Simulation summary

## scission of SiClN(CH₃)₂* into SiN(CH₃)₂* and Cl* on Si-terminated MnP-type RhSi(011) (cell axes ordered b < a < c)
RPBE//rev-vdW-DF2 results
remark: not checked against measurements
reaction energy with each species adsorbed separately: 0.31 eV

## p(2×1)-O/Mo(110) (0.5 ML, threefold hollow), S atom (bonded to H and C, and to 2 Mo of the surface) of intact adsorbed EtSH, at a coverage of 0.89/nm²
PBEsol ΔSCF on r2SCAN+rVV10 geometries results
remark: not checked against measurements; at best metastable, as a reacted form is lower
core-level S 2p3/2 binding-energy shift (relative to S bonded to H and C in gaseous EtSH, after adding the adsorbate-free surface's work function): -0.18 eV